{"formula": "Nb2Ti2BaO6", "sg": "P4/mmm", "case": "neutral Ti monovacancy (V_{Ti}), 33-atom cell, μi = μi(pure element)", "xc": "MACE-MPA-0+D3(BJ) (machine-learned potential)", "formation energy [eV]": 3.19}
{"formula": "ZnRuMnV", "sg": "F-43m", "case": "(110) surface, 6.2 Å thick", "xc": "r²SCAN", "remark": "doubtful", "average distance from each atom to its closest neighbor [Å]": 2.499, "separation of the film's two opposite outermost atomic planes [Å]": 4.641, "smallest interatomic separation [Å]": 2.407}
{"formula": "BiSc5Sb3Te", "sg": "Cm", "xc": "GGA-PBEsol", "formation energy from the elements [eV/atom]": -1.00}
{"formula": "Ir2Ti2Mg", "sg": "P4/mbm", "xc": "r²SCAN", "lattice constant a [Å]": 7.457, "cell length c [Å]": 2.940, "density [g/cc]": 10.25, "average distance from each atom to its closest neighbor [Å]": 2.665, "smallest interatomic separation [Å]": 2.612}